According to r²SCAN, cementite-type Cr<sub>3</sub>C has a bulk modulus B<sub>0</sub> of 310 GPa.
At the PET-OMat-S (machine-learned potential) level, FePd<sub>5</sub> in No. 155 shows a bulk modulus B<sub>0</sub> of 127 GPa.
According to GFN1-xTB (tight binding), B<sub>4</sub>As<sub>3</sub>P in No. 215 has a bulk modulus B<sub>0</sub> of 156 GPa.
At the GGA-PBEsol level, Ba4SrCdN2Bi2 in Cmmm shows a bulk modulus B<sub>0</sub> of 44 GPa.
According to PET-MAD-S 1.6 (machine-learned potential), Zr<sub>4</sub>InGaC<sub>2</sub> in No. 166 has a bulk modulus B<sub>0</sub> of 115 GPa.
At the HSE06 level, Sc<sub>4</sub>RuPd<sub>2</sub>Zn in No. 166 shows a bulk modulus B<sub>0</sub> of 111 GPa.
At the PET-OMAD-S (machine-learned potential) level, In<sub>5</sub>AlP<sub>4</sub>Sb<sub>2</sub> in No. 6 shows a bulk modulus B<sub>0</sub> of 57 GPa.
According to SevenNet-l3i5 (machine-learned potential), Sr<sub>2</sub>AsCl in No. 166 has a bulk modulus B<sub>0</sub> of 31 GPa.
According to MACE-MPA-0 (machine-learned potential), RhCu<sub>2</sub> in No. 63 (keeping the NiCu<sub>2</sub> lattice) has a bulk modulus B<sub>0</sub> of 310 GPa.
According to GGA-PBEsol, CaNi<sub>3</sub>Si<sub>2</sub> in No. 191 has a bulk modulus B<sub>0</sub> of 142 GPa.
At the MACE-MPA-0 (machine-learned potential) level, Zn<sub>4</sub>S<sub>2</sub>SeTe in No. 156 shows a bulk modulus B<sub>0</sub> of 54 GPa.
At the MACE-MPA-0 (machine-learned potential) level, AlTa2W5 in Pm shows a bulk modulus B<sub>0</sub> of 274 GPa.
At the r²SCAN level, InAl<sub>3</sub>SbAs<sub>3</sub> in No. 156 (keeping the GaAl<sub>3</sub>SbAs<sub>3</sub> lattice) shows a bulk modulus B<sub>0</sub> of 82 GPa.
At the SevenNet-0 (machine-learned potential) level, BaMg2Ag4 in I4/mmm shows a bulk modulus B<sub>0</sub> of 47 GPa.
According to MACE-MPA-0 (machine-learned potential), Mg<sub>3</sub>TaS<sub>4</sub> in No. 65 has a bulk modulus B<sub>0</sub> of 92 GPa.
According to PET-OMat-S (machine-learned potential), SrPt2O6 in P-31m has a bulk modulus B<sub>0</sub> of 90 GPa.